Simulation summary

GGA-PBEsol predicts that Mn3Ge(10-11) [P63/mmc] (thickness t = 6.0 Å) (remark: doubtful) has a surface formation energy of 2.43 J/m².
BEEF-vdW gives Rh2Mo(0 0 1) [Pnma] (thickness t = 16.4 Å) (remark: doubtful: it includes the strain energy of another functional's geometry) a surface formation energy of 2.79 J/m².